Computed values

crystal  theory  remark  stretched Si-Cl bond length in the TS geometry (bond breaking) [Å]  abs(ν_imag) at the TS, rigid slab [cm-1]  net adsorbate charge at the transition state from Bader analysis [e]  ΔZPE‡ (forward) [eV]
scission of SiCl₂I₂* into SiClI₂* and Cl* on the (011) face of PtSi terminated by Si (axes b < a < c)  rev-vdW-DF2  further bonds break past the saddle  2.25  65  -0.27  -0.03
elementary step SiCl₂* → SiCl* + Cl* on the Ru/Si-terminated (110) surface of RuSi in the CsCl structure type  rev-vdW-DF2  -  2.58  67  -0.03  -0.02